Computed values

## amorphous InGaZnO4, In atom (bonded to 6 O at 2.15 to 2.24 Å), defect-free, quenched sample 1
r2SCAN with semicore states results
remark: such values missed their lab check, which had only other elements; a learned potential made the glass
¹¹⁵In NQCC (C_Q): -142 MHz

## acetic acid adsorbed on amorphous SiO2 with 4.1 OH per nm², coverage 0.69 per nm², intact
RPA+rSE@PBEsol//r2SCAN+rVV10 results
remark: the same calculation in CCSD(T)-corrected RPA+rSE missed its lab check; one small patch, and a learned potential made the glass; the surface is metastable, as it has a lower form
E_ad (negative values indicate attraction to the surface): -1.06 eV